## CrBaRbO₄ (No. 62)
r²SCAN+U results
valence band edge splitting ΔEv between spin channels: 2.51 eV
energy separation between the spin-up and spin-down conduction band minima: 0.85 eV